DFT results

Q: What does r2SCAN give for He interstitial at the Si-core 30° basal Shockley partial dislocation in hexagonal SiC [P63mc] (4H polytype, Burgers vector 1/3⟨1-100⟩, line along ⟨11-20⟩, glide plane (0001), core structure: glide set, with its core atoms paired along the line, one defect per 12.3 Å of line)?
A: The dNN(He) at the dislocation core, q = 0 is 2.11 Å, the Löwdin Q(He), core site, charge state 0 is 0.06 e, the distance of the lowest-energy site from the dislocation core centre, charge state 0 is 0.8 Å and the excess Voronoi volume of its most stable site in the clean dislocation core, for charge state 0 is 6.3 %.

Q: What does PBEsol give for the band of the O-H stretch of OH bonded to Ga (one mode per cell) at the reacting site before the step O-H* + AlMe3 → O-AlMe2* + CH4 on amorphous InGaZnO4 with 6.9 OH per nm² (1.2 nm² cell) (remark: not checked against measurements; one small patch, and a learned potential made the glass)?
A: The integrated IR absorption intensity per cell, polarised along the surface normal is 12 km/mol.

Q: What does r²SCAN+rVV10 on rev-vdW-DF2 geometries give for an ordered monolayer of the amine C10H6F17N (R-NH2 → RNH2*, R = 1H,1H,2H,2H-perfluorodecyl) on clean cobalt (0001) surface (2.72 molecules/nm², 1 per cell) (remark: not checked against measurements; uncertain by about 0.2 μB)?
A: The change in slab spin moment due to the molecular overlayer (ferromagnetic state) is 0.0 μB per molecule.

Q: What does HSE06 give for C on O's site next to C on O's site in HfZrO4 [Pc] (polar orthorhombic phase, Hf and Zr in alternate (001) planes, charge -1, spin 1/2, on the O site with 2 Hf and 2 Zr at a mean 2.19 Å and the O site with 2 Hf and 2 Zr at a mean 2.19 Å, about C1 symmetry, nucleus: O with 2 Hf at 2.12 to 2.23 Å and 2 Zr at 2.17 to 2.24 Å, 2.85 Å from the atom with the most spin) (remark: this charge is never the stable one)?
A: The net p-electron spin within the atom's projector augmented-wave sphere is 0.006 electrons.

Q: What does PBEsol + Kubo-Greenwood give for fluorine atoms randomly occupying nitrogen lattice sites in cubic HfN [Fm-3m] (c = 2.9/100 per lattice site, or 6% relative to N sites only, static ions, directional average)?
A: The electrical resistivity in the T → 0 limit is 28.7 μΩ·cm and the residual resistivity per unit defect concentration is 9.9 μΩ cm per % of sites.

Task: estimate the r²SCAN+rVV10 result for the band of the symmetric C-H stretch of CH2 bonded to C and O (one mode per cell) at the reacting site after the step O-H* + SiMe3(OEt) → O-SiMe2(OEt)* + CH4 on (101) surface of α-cristobalite SiO2 with 4.9 Q³ silanols/nm² (A_cell = 1.6 nm²) (remark: such values missed their lab check in r2SCAN+rVV10; the product may have lower forms).
Answer: harmonic wavenumber 2995 cm-1, anharmonic frequency (Morse estimate) 2861 cm-1 and vibrational wavenumber in the harmonic approximation with hydrogen exchanged for deuterium 2174 cm-1

Q: What does r²SCAN on HSE06 geometries give for a N–Nb defect pair (N_O–Nb_Zr) in monoclinic ZrO2 (charge -1, spin 1/2, on the O site with 4 Zr at a mean 2.21 Å, about C1 symmetry, nucleus: N with 1 Nb at 2.04 Å and 3 Zr at 2.14 to 2.21 Å, part of the defect, 2.04 Å from the atom with the most spin)?
A: The CQ(¹⁴N) is -0.78 MHz and the site spin magnetisation (Voronoi-cell integration) is 0.005 electrons.

Q: What does PW6B95-D3(BJ)//ωB97X-D3(BJ) give for the reactant complex of the gas-phase oxidative addition Mo(C6H6)(CO)2 + H2O → MoH(C6H6)(OH)(CO)2 (singlet) (remark: not checked against measurements)?
A: The ΔH_298 with respect to the isolated reactants is -71.4 kJ/mol.

Q: What does r²SCAN molecular dynamics give for one impact of a neutral 25 eV Ar atom on β-Si3N4(0001) carrying 6.0 nm⁻² NH2 and 6.0 nm⁻² NH, NH2-to-Cl exchanged at 4.0 nm⁻² (incident at 90° to the surface plane, undeflected path 1.45 Å from Cl and 1.65 Å from H, respectively 0.3 Å above and 0.8 Å below the highest host atom, depth positive below that atom, target temperature 0 K) (remark: one trajectory, not a mean)?
A: The kinetic energy (KE) of the bombarding particle after 41.4 fs is 7.23 eV, the kinetic energy (KE) of the bombarding particle after 44.1 fs is 5.24 eV, the kinetic energy (KE) of the bombarding particle after 96 fs is 2.10 eV, the kinetic energy (KE) of the bombarding particle after 159.1 fs is 1.49 eV, the kinetic energy (KE) of the bombarding particle after 202.6 fs is 1.82 eV and the kinetic energy (KE) of the bombarding particle after 262.6 fs is 2.14 eV.

Task: estimate the PBEsol result for ZrO2 + 12.5 at.% Ce (cation basis), orthorhombic Pbca, antipolar (epitaxially strained to the (111) plane of the polar phase at 0% biaxial strain, in its own lowest-energy orientation, single Zr28Ce4O64 SQS) (remark: not checked against measurements).
Answer: smallest of the three pseudocubic lattice parameters 5.093 Å, intermediate axis length of the pseudocubic unit cell 5.130 Å and largest of the three pseudocubic cell lengths 5.281 Å

Q: What does PBEsol give for S diffusion along the coincidence interface of Cu(111) with Al-terminated wurtzite AlN(0001) (commensurate 13:9 interface supercell, rotated 13.9°, AlN strained -2.2%/-2.2%) (remark: the same calculation in r2SCAN missed its lab check; an idealized interface)?
A: The substitutional S energy relative to the most stable S site there is 0.00 eV, the relative energy of the substitutional S–vacancy pair on Cu sites, referenced to the most stable S state there is 0.77 eV and the energy difference between the S interstitial or interstitialcy and the most stable state of S there is 1.49 eV.

Task: estimate the ωB97M-V//r²SCAN+rVV10 result for the reaction O-H* + SiMe3(OEt) → O-SiMe3* + EtOH (first ligand exchange) on hydroxylated monoclinic HfO2(-111), with 2.3 terminal OH and 2.3 bridging OH per nm² (1.31 nm² cell) (remark: r2SCAN+rVV10 missed its lab check on barriers; a higher saddle may lie on the way; other bonds change too).
Answer: reverse barrier (largest rise from a minimum to a saddle) 0.89 eV